DFT-PBE gives Mo4Te3 [R-3m] a density of states within about 0.2 eV of the Fermi level of 0.760 states/eV per atom.

DFT-PBE gives LaYGa2O6 [P4/mmm] (at p = 12 GPa) a lattice constant a of 5.380 Å, a lattice constant c of 3.795 Å, a density of 7.004 g/cm³, a mean distance to the nearest neighbour of 2.055 Å, a shortest distance from Ga to its first shell of neighbours of 1.898 Å and a longest distance from Ga to its first shell of neighbours of 1.902 Å.

HSE06@PBE gives w-BN [P63mc] (+1.5% uniaxial strain along [0001]) a calculated band gap of 6.50 eV. Measurements on unstrained BN (phase not stated) find a band gap of 6.0 eV (indirect).

DFT-r2SCAN gives zinc-blende SiSn an energy relative to the Cm structure of 19.60 meV/atom.

DFT (LDA) predicts that Hf2ZrTiS8 [P-42m] (at p = 2.5 GPa) has a change in volume of -2.081 %.

DFT-PBE predicts that elpasolite (dipotassium sodium aluminum hexafluoride) has a calculated smallest direct gap of 7.178 eV.

DFT (LDA) gives Cd2GeSiO6 [R3] (remark: doubtful: it includes the strain energy of another functional's geometry) an energy of formation of -1.98 eV per atom.

HSE06+D3(BJ) predicts that AlSb (aluminium antimonide) [P63/mmc] has a calculated band gap of 0.00 eV. Experimentally, AlSb (zincblende, F-43m) has a band gap of 1.62 eV.